| formula | symmetry | case | functional | remark | result |
|---|---|---|---|---|---|
| GeSiN$_2$O | #9 | (010) biaxial strain, ε = -1.5% | DFT-LDA | doubtful | hole mass (harmonic mean over directions) 2.159 m_e |
| HfZrPb$_2$O$_6$ | #25 | (001) biaxial strain, ε = +2% | GGA-PBEsol | doubtful | hole mass (harmonic mean over directions) 0.612 m_e |
| CsKClI | #123 | at 1 GPa | GLLB-SC | doubtful | hole mass (harmonic mean over directions) 1.067 m_e |
| Ti$_2$HfSr$_3$O$_9$ | #123 | (100) biaxial strain, ε = -0.5% | GGA-PBEsol | doubtful | hole mass (harmonic mean over directions) 1.237 m_e |
| ZrSiC2 | R3m | - | LDA (VWN) | - | hole mass (harmonic mean over directions) 0.751 m_e |
| CdSiAs2 | I-42d | on the lattice of ZnSiAs2 | MS2 | - | hole mass (harmonic mean over directions) 0.234 m_e |
| AlLaBaO$_4$ | #107 | - | r²SCAN | doubtful | hole mass (harmonic mean over directions) 1.274 m_e |
| SiO2 | P1 | -1% biaxial strain in the (001) plane | DFT-LDA | doubtful | hole mass (harmonic mean over directions) 5.012 m_e |
| Zn$_5$S$_3$Se$_2$ | #8 | +3% [001] uniaxial strain, lateral dimensions fixed | GGA-PBE | - | hole mass (harmonic mean over directions) 0.304 m_e; energy relative to the unstrained cell 6.623 meV/atom; uniaxial stress, positive in tension 3.405 GPa |
| InGaO3 | R3c | -1.5% biaxial strain in the (0001) plane | AM05 | - | hole mass (harmonic mean over directions) 1.423 m_e; energy relative to the unstrained cell 6.052 meV/atom; mean in-plane stress, positive in tension -5.835 GPa |
| MgTiO3 | Pm-3m | - | RPBE | doubtful | hole mass (harmonic mean over directions) 1.471 m_e |
| In$_6$P$_5$As | #21 | - | r²SCAN | - | hole mass (harmonic mean over directions) 0.152 m_e |
| TlI | #216 | - | GGA-PBE | - | hole mass (harmonic mean over directions) 1.242 m_e |
| AlScN$_2$ | #12 | (010) biaxial strain, ε = -0.8% | vdW-DF-cx | - | hole mass (harmonic mean over directions) 0.427 m_e |
| In$_2$O$_3$ | #148 | shear strain of +5.4% between the [0001] and [11-20] directions | GGA-PBEsol | doubtful | hole mass (harmonic mean over directions) 1.909 m_e |
| W2SSe3 | - | sheet, +1% uniaxial strain in its plane, at right angles to a shortest lattice vector | r²SCAN | - | hole mass (harmonic mean over directions) 0.413 m_e; energy relative to the unstrained cell 1.169 meV/atom; uniaxial stress, positive in tension 1.247 N/m |
| SnGe4Si7 | Cm | - | r²SCAN | doubtful: the gap is so narrow that the bands may be inverted | hole mass (harmonic mean over directions) 0.178 m_e |
| Al$_2$AsSb | #115 | - | GGA-PBE | - | hole mass (harmonic mean over directions) 0.175 m_e; shear modulus (Hill average) 33.46 GPa; Young's modulus (Hill average) 83.97 GPa; elastic constant C11 108.0 GPa; elastic constant C12 21.91 GPa |
| Sc$_2$Cs$_2$SO$_3$ | #166 | - | PW91 | doubtful | hole mass (harmonic mean over directions) 1.865 m_e |
| delafossite CuRhO2 | R-3m | +1.6% uniaxial strain along [1-100], other dimensions held | GLLB-SC | doubtful | hole mass (harmonic mean over directions) 2.142 m_e |
| GeSi$_3$O$_8$ | #5 | - | PBE+rVV10L+U | - | hole mass (harmonic mean over directions) 2.485 m_e |
| CdMgSSe | #156 | uniaxial strain ∥ [11-20]: +2.4% | GLLB-SC | - | hole mass (harmonic mean over directions) 0.560 m_e |
| YTaO4 | P4/nbm | - | GGA-PBEsol | doubtful | hole mass (harmonic mean over directions) 3.470 m_e |
| Ti$_2$ZrHfO$_8$ | #25 | shear strain of +4.5% between the [001] and [010] directions | r2SCAN+D3(BJ)-ATM | - | hole mass (harmonic mean over directions) 1.832 m_e; energy relative to the unstrained cell 2.427 meV/atom; shear stress 1.401 GPa |